* alpha-Al2O3 in R-3c, Cl on O's site next to a vacancy of O, charge 0, spin 1/2, about C1 symmetry, nucleus: Al with 5 O at 1.86 to 2.05 Å, 2.43 Å from the atom with the most spin: DD-PBE0 on HSE06 geometries ²⁷Al C$_Q$ -13.1 MHz, atomic spin population (Voronoi partitioning) 0.194 electrons